Simulation summary

DFT-r2SCAN gives trigonal NbTi2RuN4 (space group P3m1) (remark: doubtful) a resistivity from phonons at 300 K (in the basal plane) of 131.8 μΩ cm, a resistivity from phonons at 300 K (along c) of 311.9 μΩ cm, an electron-phonon coupling constant λ of 0.946 and an electrons' mean free path at 300 K of 1.151 nm. DFT-PBEsol predicts that NbIrP (space group P-62m) (on the lattice of ZrIrP) (remark: doubtful) has a resistivity from phonons at 300 K (in the basal plane) of 200.7 μΩ cm, a resistivity from phonons at 300 K (along c) of 144.6 μΩ cm, an electron-phonon coupling constant λ of 0.605 and an electrons' mean free path at 300 K of 2.299 nm. DFT-PBEsol gives hexagonal Ru2Cu (space group P63/mmc) a resistivity from phonons at 300 K (in the basal plane) of 17.00 μΩ cm, a resistivity from phonons at 300 K (along c) of 24.76 μΩ cm, an electron-phonon coupling constant λ of 0.706 and an electrons' mean free path at 300 K of 3.452 nm. DFT-r2SCAN predicts that GaAg3 (space group P-6m2) has a resistivity from phonons at 300 K (in the basal plane) of 7.129 μΩ cm, a resistivity from phonons at 300 K (along c) of 5.495 μΩ cm, an electron-phonon coupling constant λ of 0.353 and an electrons' mean free path at 300 K of 19.64 nm. DFT-r2SCAN gives Ta4N3 (space group I4/mmm) a resistivity from phonons at 300 K (in the basal plane) of 26.14 μΩ cm, a resistivity from phonons at 300 K (along c) of 48.16 μΩ cm, an electron-phonon coupling constant λ of 0.806 and an electrons' mean free path at 300 K of 4.592 nm. DFT-r2SCAN predicts that hexagonal La2Ni2SiAs (space group P-6m2) has a resistivity from phonons at 300 K (in the basal plane) of 24.89 μΩ cm, a resistivity from phonons at 300 K (along c) of 587.3 μΩ cm, an electron-phonon coupling constant λ of 0.270 and an electrons' mean free path at 300 K of 7.590 nm. DFT-PBEsol gives tetragonal MgAu3 (space group I4/mmm) (at the lattice parameters of TiAu3) a resistivity from phonons at 300 K (in the basal plane) of 5.213 μΩ cm, a resistivity from phonons at 300 K (along c) of 4.485 μΩ cm, an electron-phonon coupling constant λ of 0.285 and an electrons' mean free path at 300 K of 18.46 nm. DFT-r2SCAN gives tetragonal LaTi2Zn4 (space group I4/mmm) a resistivity from phonons at 300 K (in the basal plane) of 35.88 μΩ cm, a resistivity from phonons at 300 K (along c) of 17.33 μΩ cm, an electron-phonon coupling constant λ of 0.298 and an electrons' mean free path at 300 K of 5.690 nm. DFT-r2SCAN predicts that BaYAu2 (space group P4/mmm) (on the lattice of BaCaAu2) has a resistivity from phonons at 300 K (in the basal plane) of 29.86 μΩ cm, a resistivity from phonons at 300 K (along c) of 29.82 μΩ cm, an electron-phonon coupling constant λ of 0.521 and an electrons' mean free path at 300 K of 4.855 nm. DFT-PBEsol predicts that trigonal Ta3NbHf2C6 (space group P3m1) (at the lattice parameters of Ta3NbTi2C6) has a resistivity from phonons at 300 K (in the basal plane) of 16.10 μΩ cm, a resistivity from phonons at 300 K (along c) of 15.73 μΩ cm, an electron-phonon coupling constant λ of 0.486 and an electrons' mean free path at 300 K of 7.332 nm. DFT-r2SCAN predicts that hexagonal Pd3Ni3Ge2Si (space group P-62m) has a resistivity from phonons at 300 K (in the basal plane) of 17.37 μΩ cm, a resistivity from phonons at 300 K (along c) of 15.90 μΩ cm, an electron-phonon coupling constant λ of 0.222 and an electrons' mean free path at 300 K of 12.05 nm. DFT-PBEsol predicts that RhAg (space group P-3m1) (on the lattice of RhPd) has a resistivity from phonons at 300 K (in the basal plane) of 8.178 μΩ cm, a resistivity from phonons at 300 K (along c) of 9.974 μΩ cm, an electron-phonon coupling constant λ of 0.231 and an electrons' mean free path at 300 K of 10.14 nm.